First-principles data

In3GaS6 [R3, rhombohedral], neutral Xe_i center, 30-atom host supercell by PBEsol (remark: doubtful: the cells may differ in a second way, such as a distortion that only some of them made, so their differences needn't come from the stated change) -> max. displacement of host atoms 2.553 angstrom